Calculated properties

iron tetraboride (FeB4) (space group Pnnm, orthorhombic) | PET-OMat-S (machine-learned potential) | ΔE_f -0.2 eV per atom
In4Se3S, two-dimensional (2D) nanosheet | MACE-MPA-0 (machine-learned potential) | ΔE_f -0.5 eV per atom
GaAl2PAs2 (space group P3m1) | PET-OMat-S (machine-learned potential) | ΔE_f -0.5 eV per atom
Ba2SrCdFe2O6 (space group C2/m) | vdW-DF-cx | ΔE_f -2.1 eV per atom